{"formula": "F diffusion along the Σ3(112)[11̄0] symmetric tilt GB in fcc Rh", "xc": "DFT (r2SCAN)", "remark": "this method missed its lab check", "activation energy for diffusion along [11̄0] (including any defect formation energy) [eV]": 0.90, "activation energy for diffusion along [111̄] (including any defect formation energy) [eV]": 2.31, "activation energy in the easiest direction minus the bulk value [eV]": -1.57, "Ea,gb(min) − Ea,bulk + ΔE_seg [eV]": -2.61}
{"formula": "grain boundary diffusion of Pd along the Σ5 (310)[001] symmetric tilt grain boundary in fcc Cu", "xc": "DFT (r2SCAN)", "remark": "this method missed its lab check", "activation energy for diffusion along [001] (including any defect formation energy) [eV]": 1.40, "activation energy for diffusion along [13̄0] (including any defect formation energy) [eV]": 1.52, "activation energy in the easiest direction minus the bulk value [eV]": -0.66, "Ea,gb(min) − Ea,bulk + ΔE_seg [eV]": -1.14}
{"formula": "interfacial diffusion of Au at the Cu(111)/TaN(0001) coincidence interface with N-terminated WC-type TaN", "case": "4:3 coincidence cell, rotation angle 30°, TaN strained by -0.6% and -0.6%", "xc": "RPBE", "remark": "the same calculation in r2SCAN missed its lab check; an idealized interface", "activation energy for diffusion along [1̄01] (including any defect formation energy) [eV]": 1.54, "activation energy for diffusion along [12̄1] (including any defect formation energy) [eV]": 1.54, "activation energy in the easiest direction minus the bulk value [eV]": -0.03, "Ea,gb(min) − Ea,bulk + ΔE_seg [eV]": -0.09}
{"formula": "Ru grain boundary diffusion along the Σ9 (221)[11̄0] symmetric tilt boundary in fcc Ir", "xc": "DFT (r2SCAN)", "remark": "this method missed its lab check", "activation energy for diffusion along [11̄0] (including any defect formation energy) [eV]": 2.99, "activation energy for diffusion along [114̄] (including any defect formation energy) [eV]": 3.14}